Calculated properties

ZrTi4HfN6 [P3m1, #156]
functional: r2SCAN+SOC
remark: doubtful: it includes the strain energy of another functional's geometry
energy of formation: -1.90 eV per atom

Ba2TeI2 [R-3m, #166]
functional: rVV10
elastic constant C13: 13.15 GPa
elastic constant C33: 21.40 GPa
elastic constant C44: 9.06 GPa
Poisson's ratio (Hill average): 0.304

Sr4SnTe5 [I4/mmm, #139]
functional: DFT-PBEsol
lowest optical phonon at the zone centre (negative if imaginary): -50.26 cm⁻¹

Pt2AgGa [P4/mmm, #123]
functional: AM05
density of states within about 0.4 eV of the Fermi level: 0.251 states/eV per atom

CaTlSbCl6 [P312, #149]
functional: r2SCAN+SOC
energy of formation: -1.60 eV per atom

Fe5Ga [C2/m, #12]
functional: hybrid DFT (HSE06)
energy of formation: -0.10 eV per atom

SrSnO3 [Imma, #74]
functional: DFT (r2SCAN)
static permittivity: 17.0
observed: SrSnO3 (perovskite, Pnma): static permittivity 18 (ceramic, 293 K, at 1 MHz)

Sc3In3HfSe8 [R-3m]
functional: optB88-vdW
remark: doubtful: the gap is so narrow that the bands may be crossed or inverted
theoretical band gap: 0.06 eV

Nb5Mo3 [Pmm2, #25]
functional: DFT (r2SCAN)
density of states within about 0.2 eV of the Fermi level: 0.746 states/eV per atom

Pd3ZnO6 [Cmmm, #65]
functional: PET-OMat-S (machine-learned potential)
bulk modulus: 172 GPa

CsK4H5 [C2/m, #12], -1.5% biaxial strain in the (001) plane
functional: MACE-MPA-0 (machine-learned potential)
volume: 23.9 Å³ per atom

CdHg5Se3Te3 [P3m1, #156]
functional: WC
theoretical band gap: 0.00 eV